Simulation summary

At the DFT (PBE) level, the Hᵢ× defect in double perovskite barium magnesium tungstate (30 atoms/cell) shows a computed widest band gap in the vicinity of the Fermi level of 2.712 eV and a computed highest occupied to lowest unoccupied eigenvalue gap of 0.000 eV.
At the PBE+D3(BJ) level, SnHfS₃Se in #156 shows a computed widest band gap in the vicinity of the Fermi level of 0.566 eV and a computed highest occupied to lowest unoccupied eigenvalue gap of 0.566 eV.
According to HSE06 hybrid DFT, the Sb_Te defect (site 1 of 3) in MoWSTe₃ in #156 (with 8.33% antimony) has a computed widest band gap in the vicinity of the Fermi level of 0.695 eV and a computed highest occupied to lowest unoccupied eigenvalue gap of 0.000 eV.
At the HSE06@PBE level, the Zr_Ba× defect (site 1 of 2) in Sn₂ZrBa₃O₉ in #123 (30 atoms/cell) shows a computed widest band gap in the vicinity of the Fermi level of 2.273 eV and a computed highest occupied to lowest unoccupied eigenvalue gap of 1.122 eV.
At the r2SCAN meta-GGA level, Ga16As15S in I-43m shows a computed widest band gap in the vicinity of the Fermi level of 0.707 eV and a computed highest occupied to lowest unoccupied eigenvalue gap of 0.000 eV.
According to HSE06@PBE, WMoO6 in P4/n has a computed widest band gap in the vicinity of the Fermi level of 2.497 eV and a computed highest occupied to lowest unoccupied eigenvalue gap of 2.497 eV.
At the DFT-LDA level, inverse spinel magnesium orthostannate in #74 shows a computed widest band gap in the vicinity of the Fermi level of 2.196 eV and a computed highest occupied to lowest unoccupied eigenvalue gap of 2.196 eV.
According to HSE06@PBE, the Ga_Al defect in AlInO₃ in #161 (1 out of 8) has a computed widest band gap in the vicinity of the Fermi level of 4.179 eV and a computed highest occupied to lowest unoccupied eigenvalue gap of 4.179 eV.
According to HSE06@PBE, the In_Ga× defect (site 4 of 4) in Ga₂InN₃ in #156 (36 atoms/cell) has a computed widest band gap in the vicinity of the Fermi level of 1.573 eV and a computed highest occupied to lowest unoccupied eigenvalue gap of 1.573 eV.
At the mBJ level, Ga substituting for Al in InScAlN3 in P3m1 (1 in 4) shows a computed widest band gap in the vicinity of the Fermi level of 2.599 eV and a computed highest occupied to lowest unoccupied eigenvalue gap of 2.599 eV.
According to WC, rutile germanium(IV) oxide (biaxially strained by -0.5% in the (001) plane) has a computed widest band gap in the vicinity of the Fermi level of 1.547 eV and a computed highest occupied to lowest unoccupied eigenvalue gap of 1.547 eV. Measurements on unstrained GeO2 (rutile, P42/mnm) find an optical gap of 5.35 eV (direct-allowed transition).
At the HSE06 hybrid DFT level, the Sᵢ× defect in SnPb₃Mg₂S₆ in #156 (36 atoms/cell) shows a computed widest band gap in the vicinity of the Fermi level of 0.432 eV and a computed highest occupied to lowest unoccupied eigenvalue gap of 0.432 eV.